We ran derived from AMSET without the carriers' screening of phonons (r2SCAN's bands fitted to HSE06's, with spin-orbit coupling), and from the phonons' Boltzmann equation (r2SCAN+rVV10) on AlCdSSb in No. 31 (temperature: 300, bands: hse06, carriers: holes, doping: 19) and found that its ZT_max (p-type, T = 300 K, calculated κph) is 0.0356.
We ran derived from AMSET without the carriers' screening of phonons (r2SCAN's bands fitted to HSE06's, with spin-orbit coupling), and from the phonons' Boltzmann equation (r2SCAN+rVV10) on silver gallium telluride (AgGaTe2) in No. 122 and found that its ZT_max (p-type, T = 300 K, calculated κph) is 0.139.
We ran derived from AMSET without the carriers' screening of phonons (r2SCAN's bands fitted to HSE06's, with spin-orbit coupling), and from the phonons' Boltzmann equation (r2SCAN) on AlCdNO in No. 26 and found that its ZT_max (p-type, T = 300 K, calculated κph) is 0.0063.
When MoSe16W7 in No. 187 is calculated with derived from AMSET without the carriers' screening of phonons (r2SCAN's bands fitted to HSE06's, with spin-orbit coupling), and from the phonons' Boltzmann equation (r2SCAN+rVV10), the ZT_max (p-type, T = 300 K, calculated κph) is 0.0306.
When CdCu2O4 in No. 88 is calculated with derived from AMSET without the carriers' screening of phonons (r2SCAN's bands fitted to HSE06's, with spin-orbit coupling), and from the phonons' Boltzmann equation (r2SCAN+U), the ZT_max (p-type, T = 300 K, calculated κph) is 0.0193.
We ran derived from AMSET without the carriers' screening of phonons (r2SCAN's bands fitted to HSE06's, with spin-orbit coupling), and from the phonons' Boltzmann equation (r2SCAN) on magnesium germanium phosphide (MgGeP2) in No. 122 and found that its ZT_max (p-type, T = 300 K, calculated κph) is 0.0127.
We ran derived from AMSET without the carriers' screening of phonons (r2SCAN's bands fitted to HSE06's, with spin-orbit coupling), and from the phonons' Boltzmann equation (r2SCAN) on CaIn2N2 in No. 166 and found that its ZT_max (p-type, T = 300 K, calculated κph) is 0.0265.
When Ga4Sb2SiTe in No. 121 is calculated with derived from AMSET without the carriers' screening of phonons (r2SCAN's bands fitted to HSE06's, with spin-orbit coupling), and from the phonons' Boltzmann equation (r2SCAN+rVV10), the ZT_max (p-type, T = 300 K, calculated κph) is 0.0398.